{"compound": "triclinic NaLiCa2H2Si2O8", "space_group": "P1", "method": "r²SCAN", "remark": "doubtful: it includes the strain energy of another functional's geometry", "energy of mixing from NaCaHSiO4 and LiCaHSiO4 in the P21 structure [meV/atom]": 2.249}